PtTe (R-3m) by OFR2 => density of states N(E) averaged over approximately E$_F$ ± 0.4 eV 0.467 states/eV per atom
tetragonal Rh$_4$Zn$_3$Sb (I4/mmm), Si$_{Sb}$, 1 in 4 by DFT (r2SCAN) => density of states N(E) averaged over approximately E$_F$ ± 0.4 eV 0.250 states/eV per atom
α-WC, Lu$_{W}$, 1 in 18 by hybrid DFT (HSE06) (remark: doubtful: the average over energy may be far from the value at the Fermi level itself, and can even change the other way) => density of states N(E) averaged over approximately E$_F$ ± 0.4 eV 0.229 states/eV per atom
triclinic In$_4$Ga$_2$P$_3$Sb$_3$ (P1), neutral V$_{Ga}$ (next to 3 P and 1 Sb), 36-atom cell by hybrid DFT (HSE06) => density of states N(E) averaged over approximately E$_F$ ± 0.4 eV 0.102 states/eV per atom
orthorhombic Ag$_2$CuSn (Pmmn), In$_{Sn}$, 25% In by DFT (PBEsol) => density of states N(E) averaged over approximately E$_F$ ± 0.4 eV 0.281 states/eV per atom
hexagonal La$_2$Ni$_2$GeAs (P$\bar{6}$m2) by AM05 => density of states N(E) averaged over approximately E$_F$ ± 0.4 eV 0.756 states/eV per atom
PdNiZn5 (P4/mmm), Al substituting for Ni, 1 in 4 by DFT (r2SCAN) => density of states N(E) averaged over approximately E$_F$ ± 0.4 eV 0.311 states/eV per atom
tetragonal Hf$_3$Te$_2$ (I4/mmm), B$_{Te}$, 25% B by hybrid DFT (HSE06) => density of states N(E) averaged over approximately E$_F$ ± 0.4 eV 0.298 states/eV per atom
monoclinic Mg$_9$LaSc$_2$ (C2/m), neutral V$_{Sc}$, 36-atom cell by DFT (PBEsol) => density of states N(E) averaged over approximately E$_F$ ± 0.4 eV 0.864 states/eV per atom
monoclinic Zr$_7$C$_3$N$_4$ (Cm), P$_{N}$ (site 2 of 4), 1 in 12 by r2SCAN+rVV10 => density of states N(E) averaged over approximately E$_F$ ± 0.4 eV 0.240 states/eV per atom
orthorhombic Y$_4$AlS$_3$ (Cmmm), neutral V$_{Y}$ (next to 2 Al and 4 S), 32-atom cell by DFT (LDA) => density of states N(E) averaged over approximately E$_F$ ± 0.4 eV 0.408 states/eV per atom
rhombohedral Ta$_8$Ge$_5$ (R$\bar{3}$m) by DFT (PBEsol) => density of states N(E) averaged over approximately E$_F$ ± 0.4 eV 0.590 states/eV per atom
tetragonal Ti$_3$Ru (P4/mmm) by MS1 => density of states N(E) averaged over approximately E$_F$ ± 0.4 eV 1.102 states/eV per atom
trigonal U$_3$Ru$_2$NiAl$_3$ (P31m), neutral H$_{i}$, 27-atom cell by DFT (PBEsol) => density of states N(E) averaged over approximately E$_F$ ± 0.4 eV 1.708 states/eV per atom, spin polarization around the Fermi energy 48.27 %, net spin magnetisation per cell 13.75 Bohr magnetons, maximum spin magnetic moment on a single atom 1.347 Bohr magnetons
monoclinic Fe$_5$Co$_3$Pt$_8$ (Pm), Ru$_{Fe}$ (site 3 of 5), 1 in 10 by hybrid DFT (HSE06) => density of states N(E) averaged over approximately E$_F$ ± 0.4 eV 0.307 states/eV per atom, spin polarization around the Fermi energy -24.02 %, net spin magnetisation per cell 52.33 Bohr magnetons, maximum spin magnetic moment on a single atom 3.654 Bohr magnetons
tetragonal RhHg$_2$ (P4/mmm) by hybrid DFT (HSE06) => density of states N(E) averaged over approximately E$_F$ ± 0.4 eV 0.291 states/eV per atom